DFT results

crystal; symmetry; case; method; remark; result; experiment
trigonal O6 Ru1 Sr1 Te1; P312; biaxially strained by -0.75% in the (0001) plane; HSE06 hybrid DFT; -; "a-axis lattice constant 5.180 Å; c-axis length 5.420 Å; ρ 5.436 g/cm³; average nearest-neighbor distance ⟨dNN⟩ 2.000 Å; minimum distance from O to its nearest neighbors 1.924 Å; maximum first-shell O–neighbour separation r_max 1.979 Å"; -
HfTaNbN3; P3m1; -; r2SCAN meta-GGA; -; calculated VBM–CBM gap 0.0 eV; -
Lu4CuIn3; P4/mmm; -; r2SCAN meta-GGA; -; ΔHf -0.5 eV atom⁻¹; -
orthorhombic germanium(II) selenide; Pmma; -; HSE06+D3(BJ); -; calculated VBM–CBM gap 0.0 eV; GeSe (Pnma): band gap = 1.08 eV (indirect)
NaAuSe; Cmcm; -; HSE06 hybrid DFT; -; ΔHf -0.7 eV atom⁻¹; -
triclinic C6H16Cu2N2O12; P-1; external pressure of 0.5 GPa; HSE06+D3(BJ); -; wavenumber of the lowest-lying optical phonon at the Brillouin zone centre (negative if imaginary) 54.44 cm-1; -
Fe2Au5Si; Pbam; -; DFT (PBEsol); not the ground state; magnetic moment 0.7 μ_B/atom; -
tetragonal Pd4 Rh1 Zn5; P4/mmm; +3% strain along the [001] axis, no transverse cell relaxation; PBEsol+DMFT; -; "largest screened d-shell local moment in the paramagnetic phase 0.011 μ_B; highest instantaneous on-site magnetic moment of the d electrons 0.996 μ_B; quasiparticle mass enhancement 1.018"; -